With r2SCAN+rVV10, we obtain for the band of the symmetric La-O stretch of OH bonded to La (one mode per cell) at the reacting site before the step La-O-H* + Hf(NMe2)4 → La-O-Hf(NMe2)3* + HNMe2 (earlier: LaCp3 binds at O-H and loses Cp as CpH, then H2O replaces the grafted group's Cp with OH, releasing CpH (twice)) on low-cristobalite SiO2(101) (single-silanol coverage: 4.9 nm⁻²) (1.6 nm² per periodic cell) (remark: such values missed their lab check in r2SCAN+rVV10; other bonds also changed, which the equation doesn't show; less sure, as it couples to atoms that were held) a harmonic normal-mode frequency of 505 1/cm and a harmonic frequency with H replaced by D of 496 1/cm.